Simulation summary

Crystal  Symmetry  Case  Method  Remark  Thermoelectric power at 300 K and a carrier density of 1e+18 cm⁻³ [μV/K]  Thermoelectric power at 300 K and a carrier density of 1e+19 cm⁻³ [μV/K]  Thermoelectric power at 300 K and a carrier density of 1e+20 cm⁻³ [μV/K]  Thermoelectric power at 300 K and a carrier density of 1e+21 cm⁻³ [μV/K]
SmAlGe  I41md  electrons  r2SCAN with spin–orbit coupling  The undoped crystal's own electrons and holes change the coefficient by 10 μV/K or more up to 10²⁰ per cm³ at 300 K, up to 10²⁰ at 600 K and up to 10²¹ at 900 K, and the second set's often at heavier doping and lower temperature too. Those values, of which some even have their sign reversed, hang on the overlap, and on giving electrons and holes the same relaxation time. r2SCAN can close a real gap. In the DFT code and without spin-orbit coupling, HSE06 gives these bands no gap  -4  -9  -47  -57
Ba2Y2O5  P4/mmm  electrons  HSE06 with spin–orbit coupling  -  -453  -259  -96  -27